compound & theory & remark & result \\
\hline
adsorbed C$_2$H$_2$ on Al/Ir-terminated IrAl(110) & rev-vdW-DF2 & - & closest C(ads)–Ir(surf) contact 2.10 angstrom; closest C(ads)–Al(surf) contact 2.27 angstrom; d_C–H of the adsorbed species 1.10 angstrom; C-C bond length of the adsorbed species 1.40 angstrom \\
the gas-phase dissociation AlF(NH2)2 → Al(NH2)2 + F & r2SCAN-D4//ωB97X-D3(BJ) & not checked against measurements & bond cleavage energy at 0 K 6.73 eV \\